DFT results

Formula & Symmetry & System & Method & Result \\
\hline
orthorhombic MnAuSi$_2$ & Pmma & - & r2SCAN & density 6.99 g/cm³; energy above competing phases 82 meV/atom; cohesive energy 4.12 eV/atom; states at Fermi level 0.24 per eV per atom \\
orthorhombic PbHg$_2$F$_6$ & Immm & - & HSE06 & computed band gap 3.35 eV \\
Sc5Ni2Sb & I4/mcm & - & PBEsol & net magnetic moment 0.00 μB per atom \\
orthorhombic ZrMnFe & Cmcm & - & r2SCAN & volume 15.3 Å³ per atom \\
orthorhombic Ti$_2$WMo$_2$Mn$_6$In & Immm & start: r²SCAN & G0W0 from r2SCAN & lifetime of electrons at 2 eV by G0W0 4.7 fs; inelastic mean free path of electrons at 2 eV by G0W0 0.9 nm; lifetime of holes at 2 eV by G0W0 5.6 fs; inelastic mean free path of holes at 2 eV by G0W0 1.0 nm; inelastic mean free path of electrons at 5 eV by G0W0 0.6 nm \\
tetragonal Ti$_5$Co$_2$Pd$_{13}$ & P4/m & - & r2SCAN & bulk modulus 192 GPa \\
triclinic Ca$_2$Ag$_2$SiO$_5$ & P-1 & - & r2SCAN & density 3.90 g/cm³; energy above competing phases 108 meV/atom; cohesive energy 5.14 eV/atom \\
tetragonal Co$_2$IrSb & I-4m2 & - & r2SCAN & largest atomic moment 1.70 μB; magnetisation 0.52 T; size of the spin polarisation at Fermi level 31 %; lead of parallel spins over the best other order 34 meV per magnetic atom \\